We ran r2SCAN + one-dimensional multiphonon theory with HSE06 coupling on the vacancy-C pair (Vac_Al–C_N) in wurtzite aluminum nitride (net magnetization 0 μB (q = 0), 1 μB (q = -1), metastable geometry for q = -1) (remark: it has rearranged away from the named sites; one charge is never the lowest (negative U); the same atoms are lower as another defect; depends on where the coupling is taken; such values missed their lab check badly, and real capture can be far faster) and found that its σn (direct multiphonon, 300 K, q = 0) is 5e-16 cm².

When a C atom occupying an O lattice site in o-hafnium oxide [Pca2₁] (4-fold Hf-coordinated O site, mean distance 2.18 Å, total magnetic moment 1 μB for q = +3 and 0 μB for q = +2) is calculated with r2SCAN + one-dimensional multiphonon theory with HSE06 coupling (remark: it has rearranged away from the named sites; other routes probably dominate; such values missed their lab check badly, and real capture can be far faster), the σn (direct multiphonon, 300 K, q = +3) is 3.2e-20 cm².

We ran HISS + one-dimensional multiphonon theory with HSE06 coupling on the vacancy-Ge pair (Vac_C–Ge_Si) in 4H-silicon carbide (Si_h–C_k site pair, total magnetization 0 μ_B (q = +2) and 1 μ_B (q = +1)) (remark: the carrier changes its orbital on the way; from an extrapolated curve; other routes probably dominate; such values missed their lab check badly, and real capture can be far faster) and found that its σn (direct multiphonon, 300 K, q = +2) is 1.3e-20 cm².

When the N-Al pair (N_Si–Al_Si) in diamond cubic silicon [Fd-3m] (spin-polarized, total moment 0 μB at charge state 0 and 1 μB at charge state -1) is calculated with HSE06 + one-dimensional multiphonon theory (remark: such values missed their lab check badly, and real capture can be far faster), the σn (direct multiphonon, 300 K, q = 0) is 1.8e-16 cm², the σn (direct multiphonon, 150 K, q = 0) is 6.4e-18 cm², the σn (direct multiphonon, 450 K, q = 0) is 5.4e-16 cm², the electron capture coefficient Cn at 300 K by direct multiphonon capture, initial charge state 0 is 3.8e-09 cm³/s and the Ea of the electron capture cross section around 300 K, defect initially in charge state 0 is 0.09 eV.

We ran DD-r2SCAN + one-dimensional multiphonon theory with HSE06 coupling on the vacancy-Sn pair (Vac_As–Sn_Ga) in zincblende gallium arsenide (spin-polarized, total moment 0 μB at charge state +2 and 1 μB at charge state +1) (remark: one charge is never the lowest (negative U); the carrier changes its orbital on the way; such values missed their lab check badly, and real capture can be far faster) and found that its hole trapping cross-section at 300 K, direct multiphonon mechanism, trap charge +1 before capture is 2.9e-18 cm².

When a Mn atom occupying a B lattice site in c-boron nitride (spin-polarized, total moment 4 μB at charge state 0 and 5 μB at charge state -1) is calculated with r2SCAN + one-dimensional multiphonon theory with HSE06 coupling (remark: other routes probably dominate; such values missed their lab check badly, and real capture can be far faster), the σn (direct multiphonon, 300 K, q = 0) is 1.3e-21 cm².